Simulation summary

| Crystal | Space group | Case | experimental value | Functional | Remark | Static relative permittivity |
|---|---|---|---|---|---|---|
| cesium lithium mercury selenide CsLiHgSe2 | I-4m2 | - | - | DFT (PBEsol) | doubtful | 13.8 |
| ordered Cs0.5Rb0.5CaAs0.5Sb0.5 | P4mm | - | - | r²SCAN+D4 | - | 10.8 |
| hexagonal LiO | - | - | - | DFT (PBEsol) | - | 9.3 |
| Sr2SiO4 | Fddd | - | - | r2SCAN meta-GGA | - | 8.2 |
| LuMoO4Cl | P-1 | biaxial ε∥ = +2%, (001) plane | - | DFT (PBEsol) | - | 10.0 |
| Hg2SiS4 | I-42m | - | - | DFT (PBEsol) | - | 16.1 |
| Be2PN3 | Cmc2_1 | +1.5% axial strain in the [001] direction | - | DFT (PBEsol) | - | 9.0 |
| LaCN2Br | P2_1/m | - | - | DFT (PBEsol) | - | 14.2 |
| ordered CaZn1.5Cd0.5Se2Te | P1 | - | - | DFT (PBEsol) | - | 14.1 |
| Na2HgSnSe2S2 | C2 | - | - | DFT (PBEsol) | doubtful | 11.0 |
| Na4Ca4As3P | P-43m | - | - | DFT (PBEsol) | - | 10.5 |
| ordered Mg0.8Zn0.2S0.4Se0.6 | Imm2 | biaxial ε∥ = -1.5%, (001) plane | - | DFT (PBEsol) | - | 7.5 |
| Cs4AgAuPAs | Cm | - | - | DFT (PBEsol) | doubtful | 13.8 |
| Fr2NbSeCl5 | I4mm | +3% axial strain in the [001] direction | - | r2SCAN meta-GGA | - | 6.4 |
| K4SiGeP4 | I222 | +2% uniaxial strain along [001], other dimensions held | - | DFT (PBEsol) | - | 10.9 |
| strontium tin oxide SrSnO3 | Cmcm | +0.8% axial strain in the [100] direction | unstrained SrSnO3 (perovskite, Pnma): static permittivity = 18 (ceramic, 293 K, at 1 MHz) | DFT (PBEsol) | - | 13.0 |
| potassium lithium platinum oxide K2Li2PtO4 | C2/m | - | - | r2SCAN meta-GGA | - | 9.3 |
| ordered CdGe0.5Si0.5As2 | I-4 | - | - | r2SCAN meta-GGA | doubtful | 15.3 |
| barium rhodium tantalum oxide Ba2RhTaO6 | Fm-3m | - | - | DFT (PBEsol) | doubtful | 21.1 |
| cesium bromide CsBr3 | R-3m | - | - | r2SCAN meta-GGA | - | 7.9 |
| scandium yttrium oxide Sc3YO6 | R-3 | - | - | r2SCAN meta-GGA | - | 17.0 |
| Fr2ZnTe2 | Ibam | - | - | DFT (PBEsol) | - | 9.1 |
| CaSnSe2 | R-3m | - | - | DFT (PBEsol) | doubtful | 34.2 |
| SbVO4 | C2 | - | - | r2SCAN meta-GGA | doubtful: two programs disagree under PBEsol | 21.2 |